Computed values

monoclinic Ni10Ir5OsTe32 (space group No. 5) by DFT (r2SCAN) => density 8.26 g/cm³, energy above competing phases 19 meV/atom, cohesive energy 3.63 eV/atom, states at Fermi level 0.35 per eV per atom
monoclinic Mg3HfBe2B26 (space group No. 5) by r2SCAN+rVV10 => density 3.43 g/cm³, energy above competing phases 96 meV/atom, cohesive energy 5.89 eV/atom
DyIn3O6 (space group Ia-3) by DFT (r2SCAN) => density 7.36 g/cm³, energy above competing phases 43 meV/atom
orthorhombic Pd3Pb3Bi4 (space group No. 63) by r2SCAN+rVV10 => density 11.31 g/cm³, energy above competing phases 26 meV/atom, cohesive energy 3.46 eV/atom, states at Fermi level 0.36 per eV per atom
tetragonal Cs2HgO2 (space group No. 139) by r2SCAN+rVV10 => density 6.04 g/cm³, energy above competing phases -221 meV/atom, cohesive energy 2.80 eV/atom
monoclinic BaLaY4O8 (space group No. 11) by DFT (r2SCAN) => density 5.97 g/cm³, energy above competing phases 64 meV/atom, cohesive energy 6.79 eV/atom, states at Fermi level 0.12 per eV per atom
orthorhombic KBa7Ni9Ru3Zn4GeAs15 (space group No. 25) by DFT (r2SCAN) => density 6.45 g/cm³, energy above competing phases 50 meV/atom, cohesive energy 3.91 eV/atom, states at Fermi level 0.54 per eV per atom
orthorhombic RhIrGe2 (space group No. 31) by DFT (LDA) => density 12.31 g/cm³, states at Fermi level 0.49 per eV per atom
trigonal CuCrTi2S6 (space group No. 149) by DFT (r2SCAN) => density 3.79 g/cm³, cohesive energy 4.65 eV/atom
GaTi4Si3Se4 (space group P-42m) by DFT (r2SCAN) => density 5.56 g/cm³, energy above competing phases 45 meV/atom, cohesive energy 4.71 eV/atom, states at Fermi level 0.26 per eV per atom
tetragonal Rh4Pd2Be5 (space group No. 139) by DFT (r2SCAN) => density 9.15 g/cm³, energy above competing phases 21 meV/atom, cohesive energy 5.04 eV/atom, states at Fermi level 0.46 per eV per atom
monoclinic SrCa2Ni3Ir3 (space group No. 12) by DFT (r2SCAN) => density 10.07 g/cm³, energy above competing phases 36 meV/atom, cohesive energy 4.91 eV/atom, states at Fermi level 0.55 per eV per atom
rhombohedral TlLaTe2 (space group No. 166) by r2SCAN+rVV10 => density 6.65 g/cm³, cohesive energy 4.22 eV/atom
orthorhombic Sn9Nb5Se19 (space group No. 38), spin-paired calculation by r2SCAN+rVV10 => density 6.33 g/cm³, cohesive energy 4.22 eV/atom, states at Fermi level 0.364 per eV per atom
PrCoGe (space group P4/nmm) by DFT (r2SCAN) => density 7.35 g/cm³, energy above competing phases 33 meV/atom, states at Fermi level 0.31 per eV per atom
orthorhombic Y2BeO4 (space group No. 62) by DFT (r2SCAN) => density 4.58 g/cm³, energy above competing phases 29 meV/atom, cohesive energy 6.93 eV/atom
Cs3CaSn2Br9 (space group Pnma) by r2SCAN+rVV10 => density 4.33 g/cm³, energy above competing phases 1 meV/atom, cohesive energy 3.31 eV/atom
rhombohedral TlBiMn2O6 (space group No. 146) by r2SCAN+rVV10 => density 7.07 g/cm³, energy above competing phases 17 meV/atom, cohesive energy 4.59 eV/atom
LiAsTeO6 (space group P42nm) by DFT (r2SCAN) => density 5.76 g/cm³, energy above competing phases 33 meV/atom, cohesive energy 3.98 eV/atom
Cu2CdGeO4 (space group P2/c) by DFT (r2SCAN) => density 6.34 g/cm³, energy above competing phases 44 meV/atom, cohesive energy 4.19 eV/atom
orthorhombic K2Sr2NiAs2S2 (space group No. 63) by DFT (r2SCAN) => density 3.30 g/cm³, energy above competing phases 124 meV/atom, cohesive energy 3.66 eV/atom
monoclinic Ta8SeS (space group No. 11) by DFT (r2SCAN) => density 14.26 g/cm³, energy above competing phases 98 meV/atom, cohesive energy 7.20 eV/atom, states at Fermi level 0.63 per eV per atom
rhombohedral Li2SiB3 (space group No. 166) by DFT (r2SCAN) => density 1.67 g/cm³, energy above competing phases 33 meV/atom, cohesive energy 4.62 eV/atom
monoclinic OsPTe (space group No. 14) by DFT (r2SCAN) => density 10.26 g/cm³, energy above competing phases -53 meV/atom, cohesive energy 5.00 eV/atom
double perovskite Ba2CaTeO6 by DFT (r2SCAN) => density 6.01 g/cm³, cohesive energy 5.18 eV/atom [experiment: density 6.04 g/cm³ (perovskite-type, X-ray density)]
NaLiGd2Mg2Si2O8F4 (space group I41/acd) by DFT (r2SCAN) => density 4.79 g/cm³, cohesive energy 5.89 eV/atom
hexagonal Re2RuN (space group No. 187) by DFT (r2SCAN) => density 16.94 g/cm³, cohesive energy 6.56 eV/atom, states at Fermi level 0.451 per eV per atom
Ca2SF2 (space group P-3m1) by DFT (r2SCAN) => density 2.89 g/cm³, energy above competing phases 35 meV/atom, cohesive energy 5.27 eV/atom
hexagonal CsRhO2 (space group No. 194) by DFT (r2SCAN) => density 7.51 g/cm³, energy above competing phases 151 meV/atom, cohesive energy 4.00 eV/atom
hexagonal YHf2B6 (space group No. 191) by DFT (r2SCAN) => density 8.92 g/cm³, energy above competing phases 33 meV/atom, cohesive energy 6.90 eV/atom, states at Fermi level 0.16 per eV per atom
TaMnCo2 (space group Fm-3m) by DFT (r2SCAN) => density 11.16 g/cm³, energy above competing phases -88 meV/atom, cohesive energy 5.45 eV/atom, states at Fermi level 0.49 per eV per atom
cubic Ti4Co7Si4 (space group No. 215) by DFT (r2SCAN) => density 6.57 g/cm³, energy above competing phases 30 meV/atom, cohesive energy 5.37 eV/atom, states at Fermi level 0.34 per eV per atom